Computed values

We ran MS2 on ordered AlP<sub>0.125</sub>As<sub>0.875</sub> [Pm, No. 6] and found that its computed bandgap energy is 1.75 eV.

When Al<sub>2</sub>Ni [Immm, No. 71] ((001) biaxial strain, ε = -2.4%) is calculated with DFT-PBE, the volume is 13.3 Å³/atom.

We ran HSE06@PBE on LiZnP [F-43m] and found that its computed smallest direct gap is 2.629 eV.

We ran DFT-PBE on ordered Si<sub>1.5</sub>Ge<sub>0.5</sub>C [Cm, No. 8] (pressurized to 3 GPa) and found that its N(E) within ~0.4 eV of E<sub>F</sub> is 0.178 states/eV per atom.

We ran PW91 on AgLaO<sub>2</sub> [P-6m2, No. 187] ((0001) biaxial strain, ε = -1.5%) and found that its DOS at E<sub>F</sub> is 0.038 states/eV per atom.

We ran DFT-PBEsol on ordered Ge<sub>0.5</sub>Si<sub>2.5</sub>N<sub>4</sub> [Pm, No. 6] ((001) biaxial strain, ε = -1%) and found that its volume is 10.6 Å³/atom.

We ran DFT-PBEsol on Sn<sub>2</sub>CuAgNi<sub>4</sub> [Pm, No. 6] ([001]–[010] shear strain: +4.5%) and found that its computed bandgap energy is 0.00 eV.

When tin monocarbide [P3m1, No. 156] is calculated with vdW-DF-cx, the N(E) within ~0.2 eV of E<sub>F</sub> is 0.230 states/eV per atom.

When Sc<sub>3</sub>Si<sub>2</sub>N<sub>3</sub>O<sub>4</sub> [I-4m2, No. 119] is calculated with MACE-MPA-0 (machine-learned potential), the volume is 9.8 Å³/atom.

When GaInNSb [Pmm2, No. 25] is calculated with DFT-PBEsol, the minimum optical phonon frequency ω<sub>min</sub> at the Γ point (imaginary modes negative) is 71.20 cm^-1.

When ordered In<sub>0.5</sub>Ga<sub>0.5</sub>Te [I222, No. 23] is calculated with DFT-HSE06 (remark: doubtful: the step to a band edge, which was taken from another method's bands, may not hold here), the computed smallest direct gap is 0.509 eV.

When TiNaNCl [R3m, No. 160] is calculated with DFT-PBEsol, the D<sub>calc</sub> is 3.427 g cm⁻³, the average nearest-neighbor distance is 2.308 Å, the a is 3.243 Å, the c is 19.20 Å and the average of the 15 shortest interatomic distances from the Cl site is 3.037 Å.